Calculations on Co2CaO4 (space group #88) with r2SCAN+U+rVV10 yield a compression modulus of 134 GPa.

With r²SCAN, we obtain for Mn3Hf (space group #107) a compression modulus of 83 GPa.